[rev-vdW-DF2//r2SCAN+rVV10] α-cristobalite SiO2(101) with 4.9 single silanols per nm², reaction O-SbCl2* + Te(SiMe3)2 → O-SbCl(Te(SiMe3))* + SiMe3Cl (ligand swap with a co-reactant; following O-H* + SbCl3 → O-SbCl2* + HCl; the grafted Sb is bonded to one O of the surface), 1.63 nm² cell (remark: not checked against measurements): barrier height referenced to the adsorbed state = 0.82 eV, apparent barrier referenced to separated reactants = -0.12 eV, reverse barrier height with respect to the products in their adsorbed state = 1.00 eV, maximum uphill energy along the full pathway through desorption, from any state to any later one = 0.82 eV